Simulation summary

crystal  symmetry  system  theory  remark  substitution energy [eV]
Pd4Ni2Ge2Si  Amm2, orthorhombic  Au_Pd center (site 1 of 3), on 1 of 16 sublattice sites  DFT (PBEsol)  -  0.9
Ba3NiO5  I4/mcm, tetragonal  N_O center (next to 6 Ba), on 1 of 20 sublattice sites  r²SCAN+rVV10  doubtful: it includes the strain energy of another functional's geometry  4.6
LiGeBiTe3  P3m1, trigonal  Sb_Bi center, on 1 of 4 sublattice sites  r2SCAN meta-GGA  -  0.3
2H-CuGaO2  P63/mmc, hexagonal  Sn_Ga center, on 1 of 8 sublattice sites  DFT-LDA  doubtful: it includes the strain energy of another functional's geometry  2.8
Fe2Al3Si  Fd-3m, cubic  Ga_Si center, on 1 of 4 sublattice sites  DFT (PBEsol)  -  1.1
IrO2  P42/mnm  Pd substituting for Ir, 1 in 8  r²SCAN+SOC  doubtful: it includes the strain energy of another functional's geometry  1.5
hcp Ru  -  Zn_Ru center, on 1 of 36 sublattice sites  DFT (PBEsol)  -  0.6
In2BiSe4  Imma, orthorhombic  Ge_In center (6-fold site), on 1 of 8 sublattice sites  DFT-LDA  doubtful: it includes the strain energy of another functional's geometry  0.6